According to r2SCAN+rVV10, BaAg4S3 (space group P-1) has an atomic volume of 23 A^3/atom.
According to r2SCAN+rVV10, tetragonal BaPdSn3 (space group No. 107) has an atomic volume of 27 A^3/atom.
According to r2SCAN meta-GGA, orthorhombic NdOS (space group No. 64) has an atomic volume of 19 A^3/atom.
According to r2SCAN+D4, rhombohedral LuOF (space group No. 166) has an atomic volume of 14 A^3/atom.
According to r2SCAN meta-GGA, Bi7CdO6Cl11 (space group P-1) has an atomic volume of 22 A^3/atom.
At the r2SCAN meta-GGA level, orthorhombic Ba2CuSi (space group No. 59) shows an atomic volume of 31 A^3/atom.
According to r2SCAN meta-GGA, hexagonal Ti3OsGa5 (space group No. 189) has an atomic volume of 16 A^3/atom.
According to r2SCAN+rVV10, orthorhombic AcPtSn (space group No. 62) has an atomic volume of 25 A^3/atom.
At the r2SCAN meta-GGA level, SrNi4Al (space group Cmmm) shows an atomic volume of 15 A^3/atom.
At the r2SCAN+rVV10 level, tetragonal Al2GeS4 (space group No. 79) shows an atomic volume of 22 A^3/atom.
According to r2SCAN meta-GGA, Cs3Mg(PH2)2(PO4) (space group P-1) has an atomic volume of 23 A^3/atom.
At the r2SCAN+rVV10 level, tetragonal GdOBr (space group No. 129) shows an atomic volume of 20 A^3/atom.
According to r2SCAN meta-GGA, monoclinic EuAlF5 (space group No. 12) has an atomic volume of 12 A^3/atom.
According to r2SCAN meta-GGA, hexagonal YAgSi (space group No. 189) has an atomic volume of 20 A^3/atom.
According to r2SCAN meta-GGA, tetragonal UMg2Ru2 (space group No. 139) has an atomic volume of 18 A^3/atom.
According to r2SCAN meta-GGA, orthorhombic Sr2Ru2Al (space group No. 64) has an atomic volume of 23 A^3/atom.